First-principles data

| compound | symmetry | system | theory | result | expt. |
|---|---|---|---|---|---|
| Sr$_{2}$RbCsCl$_{6}$ | Amm2 | (001) biaxial strain, ε = +1% | r2SCAN | cell parameter a 10.93 Å; cell length b 4.371 Å; c lattice constant 13.98 Å; theoretical density 3.015 g/cm^3; mean nearest-neighbor separation 2.991 Å; shortest Sr–X distance (X in the first shell) 2.861 Å | - |
| TiSi$_{2}$O$_{6}$ | C2 | - | PBE | cell parameter a 9.478 Å; cell length b 5.058 Å; c lattice constant 5.774 Å; theoretical density 2.401 g/cm^3; mean nearest-neighbor separation 1.653 Å; conventional-cell β 91.15 ° | - |
| Sn$_{5}$Cd$_{3}$O$_{8}$ | Imm2 | - | PBE+D3(BJ) | cell parameter a 5.508 Å; cell length b 5.648 Å; c lattice constant 17.69 Å; theoretical density 6.390 g/cm^3; mean nearest-neighbor separation 2.212 Å | - |
| WSe3 | P-421m | - | PBE+D3(BJ) | cell parameter a 11.80 Å; c lattice constant 3.854 Å; theoretical density 5.209 g/cm^3; mean nearest-neighbor separation 2.310 Å; shortest W–X distance (X in the first shell) 2.267 Å; largest W–ligand distance in the first coordination shell 2.437 Å | - |
| phosphorus(III) iodide | P6$_{3}$ | - | r2SCAN+D3(BJ) | cell parameter a 7.102 Å; c lattice constant 7.386 Å; theoretical density 4.237 g/cm^3; mean nearest-neighbor separation 2.474 Å | a = 7.11, c = 7.273 Å (hexagonal, single crystal), density 4.18 g/cm³ (hexagonal, X-ray density) |
| InAgAu$_{3}$ | P3m1 | - | LDA | cell parameter a 4.476 Å; c lattice constant 5.557 Å; theoretical density 14.01 g/cm^3; mean nearest-neighbor separation 2.703 Å; shortest Au–X distance (X in the first shell) 2.676 Å; largest Au–ligand distance in the first coordination shell 3.165 Å | - |
| Ru$_{2}$SrBaO$_{6}$ | Amm2 | - | PBEsol | cell parameter a 7.454 Å; cell length b 3.242 Å; c lattice constant 10.30 Å; theoretical density 6.980 g/cm^3; mean nearest-neighbor separation 2.105 Å; shortest Ru–X distance (X in the first shell) 1.930 Å | - |
| bismuth disulfide | C2/m | -1.6% axial strain in the [100] direction | PBEsol | cell parameter a 15.50 Å; cell length b 4.021 Å; c lattice constant 11.18 Å; theoretical density 6.551 g/cm^3; mean nearest-neighbor separation 2.452 Å; shortest S–X distance (X in the first shell) 2.051 Å | - |
| Sn$_{4}$InPdAu$_{2}$ | Pmn2$_{1}$ | at 0.5 GPa | r2SCAN | cell parameter a 4.346 Å; cell length b 11.02 Å; c lattice constant 7.900 Å; theoretical density 9.569 g/cm^3; mean nearest-neighbor separation 2.764 Å; average distance from the Pd site to its 8 nearest neighbors 2.806 Å | - |
| HfTiCrN$_{3}$ | I4mm | - | PBEsol | cell parameter a 3.057 Å; c lattice constant 12.82 Å; theoretical density 8.878 g/cm^3; mean nearest-neighbor separation 2.037 Å; shortest N–X distance (X in the first shell) 1.957 Å; largest N–ligand distance in the first coordination shell 2.295 Å | - |
| TaNbO5 | P21/m | -0.8% biaxial strain in the (001) plane | PBE | cell parameter a 3.918 Å; cell length b 3.825 Å; c lattice constant 13.16 Å; theoretical density 5.960 g/cm^3; mean nearest-neighbor separation 1.892 Å; shortest Nb–X distance (X in the first shell) 1.799 Å | - |
| HfGe2TiO8 | Pmm2 | +1% uniaxial strain along [010] | PBE+D3(BJ) | cell parameter a 3.059 Å; cell length b 3.717 Å; c lattice constant 11.87 Å; theoretical density 6.148 g/cm^3; mean nearest-neighbor separation 1.891 Å; shortest O–X distance (X in the first shell) 1.808 Å | - |